With r2SCAN, we obtain for an H atom (neighbours Zn at 1.54 Å (which has 3 O), Ga at 1.95 Å (5 O); nearest O at 2.40 and 2.52 Å) at an O vacancy holding one H (charge -1; as H on metal; the missing O was bonded to 2 Ga and 2 Zn; nearest metals Zn at 2.0 Å, Ga at 2.0 Å, Zn at 2.0 Å, Ga at 2.4 Å and Zn at 3.3 Å) in amorphous form of InGaZnO4 (remark: such values missed their lab check, which had only other elements; a learned potential made the glass; metals trap two of the electrons, and in HSE06 such forms are almost never as stable as charge +1) a ²H quadrupole coupling constant C_Q of 0.095 MHz and an EFG asymmetry parameter η of 0.02.